## MnRb2P2S6 (P21/c)
r²SCAN+rVV10 shifted to the HSE06 gap results
long-wavelength index of refraction: 2.08
high-frequency dielectric constant: 4.34
RI at 589 nm: 2.15
optical birefringence (λ → ∞): 0.192
birefringence at 589 nm: 0.218
constringence: 22

## GaPb2LiBr6 (R3)
r²SCAN+rVV10 shifted to the HSE06 gap results
long-wavelength index of refraction: 2.17
high-frequency dielectric constant: 4.72
RI at 589 nm: 2.29
optical birefringence (λ → ∞): 0.014
birefringence at 589 nm: 0.013
constringence: 13

## SrNbO2N (strontium niobium oxynitride) (P4mm)
r²SCAN shifted to the HSE06 gap results
long-wavelength index of refraction: 2.19
high-frequency dielectric constant: 4.82
RI at 589 nm: 2.26
optical birefringence (λ → ∞): 0.253
birefringence at 589 nm: 0.276
constringence: 26

## CrVSe4 (P-6m2)
r²SCAN+rVV10 shifted to the HSE06 gap results
long-wavelength index of refraction: 4.53
high-frequency dielectric constant: 20.5
RI at 589 nm: 3.81
optical birefringence (λ → ∞): 1.742
birefringence at 589 nm: 0.680
direct absorption edge (α = 1 μm⁻¹): 0.59 eV

## C18H12N2NiO4 (C2/m)
r²SCAN+rVV10 shifted to the HSE06 gap results
long-wavelength index of refraction: 1.75
high-frequency dielectric constant: 3.06
RI at 589 nm: 1.80
optical birefringence (λ → ∞): 0.267
birefringence at 589 nm: 0.308
constringence: 20

## U2AcCs3S9 (P-3m1)
r²SCAN shifted to the HSE06 gap+SOC results
long-wavelength index of refraction: 2.78
high-frequency dielectric constant: 7.74
RI at 589 nm: 2.74
optical birefringence (λ → ∞): 0.113
birefringence at 589 nm: 0.250
direct absorption edge (α = 1 μm⁻¹): 1.19 eV

## K2NaAg3(CN)6 (P-31m)
r²SCAN shifted to the HSE06 gap results
long-wavelength index of refraction: 1.71
high-frequency dielectric constant: 2.93
RI at 589 nm: 1.76
optical birefringence (λ → ∞): 0.143
birefringence at 589 nm: 0.124
constringence: 18

## URb2OS3 (Immm)
r²SCAN+rVV10 shifted to the HSE06 gap results
long-wavelength index of refraction: 2.38
high-frequency dielectric constant: 5.66
RI at 589 nm: 2.78
optical birefringence (λ → ∞): 0.436
birefringence at 589 nm: 0.958
direct absorption edge (α = 1 μm⁻¹): 1.70 eV

## T′-praseodymium cuprate (I4/mmm)
r²SCAN shifted to the HSE06 gap results
long-wavelength index of refraction: 2.26
high-frequency dielectric constant: 5.12
RI at 589 nm: 2.45
optical birefringence (λ → ∞): 0.431
birefringence at 589 nm: 0.652
direct absorption edge (α = 1 μm⁻¹): 3.04 eV

## TmHo2Cs3Te6 (C2/m)
r²SCAN+rVV10 shifted to the HSE06 gap results
long-wavelength index of refraction: 2.47
high-frequency dielectric constant: 6.10
RI at 589 nm: 2.74
optical birefringence (λ → ∞): 0.102
birefringence at 589 nm: 0.187
direct absorption edge (α = 1 μm⁻¹): 2.86 eV

## WOF3 (P212121)
r²SCAN+U shifted to the HSE06 gap results
long-wavelength index of refraction: 2.02
high-frequency dielectric constant: 4.07
RI at 589 nm: 2.26
optical birefringence (λ → ∞): 0.299
birefringence at 589 nm: 0.478
direct absorption edge (α = 1 μm⁻¹): 2.03 eV

## PuPaN2Se (I4mm)
r²SCAN shifted to the HSE06 gap results
long-wavelength index of refraction: 3.12
high-frequency dielectric constant: 9.71
RI at 589 nm: 3.83
optical birefringence (λ → ∞): 0.169
birefringence at 589 nm: 0.358
direct absorption edge (α = 1 μm⁻¹): 1.73 eV